Calculated properties

Task: estimate the r²SCAN+D3(BJ) result for Pt4Si(100) (space group P4/nmm) (slab thickness = 3.9 Å).
Answer: γ_surf 2.23 J/m2

Task: estimate the vdW-DF-cx result for NiIr2(001) (space group I4/mmm) (slab thickness = 10.8 Å).
Answer: γ_surf 3.82 J/m2

Q: What does DFT (r2SCAN) give for InRh2Ba(10-10) (space group P6_3/mmc) (slab thickness = 12.0 Å)?
A: The γ_surf is 1.22 J/m2.

Q: What does DFT (r2SCAN) give for AlRbO2(110) (space group I-42d) (slab thickness = 4.0 Å)?
A: The γ_surf is 1.22 J/m2.

Task: estimate the MACE-MPA-0 (machine-learned potential) result for the (100) surface of WAg (space group Cmme) (6.3 Å film).
Answer: γ_surf 1.84 J/m2

Q: What does AM05 give for Sc5CO5(100) (space group C2/m) (slab thickness = 14.2 Å) (remark: doubtful: it includes the strain energy of another functional's geometry)?
A: The γ_surf is 2.49 J/m2.

Q: What does PET-MAD-S 1.6 (machine-learned potential) give for Nb2TaGe2(101) (space group P4/mbm) (slab thickness = 9.4 Å)?
A: The γ_surf is 2.02 J/m2.

Task: estimate the optB88-vdW result for AlWTi2(110) (space group P4/mmm) (slab thickness = 9.1 Å) (remark: doubtful: it includes the strain energy of another functional's geometry).
Answer: γ_surf 2.31 J/m2

Q: What does HSE12s give for Ru4MnV5(101) (space group P4/mmm) (slab thickness = 11.5 Å) (remark: doubtful: it includes the strain energy of another functional's geometry)?
A: The γ_surf is 2.98 J/m2.

Q: What does HSE03 give for Pd8Fe2Sb(100) (space group C2/m) (slab thickness = 20.0 Å) (remark: doubtful: it includes the strain energy of another functional's geometry)?
A: The γ_surf is 1.56 J/m2.

Task: estimate the DFT (r2SCAN) result for In5N2As2Sb(11-20) (space group R3m) (slab thickness = 8.0 Å).
Answer: γ_surf 0.24 J/m2

Q: What does DFT (PBEsol) give for the (10-11) surface of U2N3 (space group P-3m1) (8.3 Å film)?
A: The γ_surf is 1.85 J/m2.

Q: What does r²SCAN+rVV10 give for the (11-20) surface of CsCrTe2 (space group R-3m) (4.1 Å film) (remark: doubtful: it includes the strain energy of another functional's geometry)?
A: The γ_surf is 0.33 J/m2.

Task: estimate the DFT (PBEsol) result for Pd3Se4(001) (space group C2/m) (slab thickness = 11.1 Å).
Answer: γ_surf 1.04 J/m2

Q: What does hybrid DFT (HSE06) give for Fe4YAs2(100) (space group P4_2/mnm) (slab thickness = 7.1 Å) (remark: doubtful: it includes the strain energy of another functional's geometry)?
A: The γ_surf is 1.49 J/m2.

Q: What does MS0 give for SnAg3(100) (space group I4/mmm) (slab thickness = 4.2 Å) (remark: doubtful: it includes the strain energy of another functional's geometry)?
A: The γ_surf is 0.81 J/m2.